{"compound": "Ni on Pt's site in free-standing monolayer 1T-PtS2", "method": "HSE06 hybrid DFT", "remark": "such sites, shapes and spins missed their lab check", "d(Ni–S) to the nearest neighbour at q = -1 [Å]": 2.28, "Bader partial charge on the Ni atom, cell charge -1 [e]": 0.82, "N_↑ − N_↓ (q = -2) [Bohr magnetons]": 2, "d(Ni–S) to the nearest neighbour at q = -2 [Å]": 2.44, "Bader partial charge on the Ni atom, cell charge -2 [e]": 0.90}